Calculated properties

Formula & Symmetry & Method & Modulus of rigidity (Hill average) [GPa] & Young's modulus E in the Hill approximation [GPa] & Poisson's ratio (Voigt–Reuss–Hill average) & Speed of sound (longitudinal, polycrystalline) [km s⁻¹] & Aggregate shear-wave velocity V$_S$ [km s⁻¹] & Debye temperature from elastic constants [K] \\
\hline
Cu1 Ir1 Mo1 W1 & #25 & PET-OMat-S (machine-learned potential) & 93.82 & 250.9 & 0.337 & 5.001 & 2.479 & 339.2 \\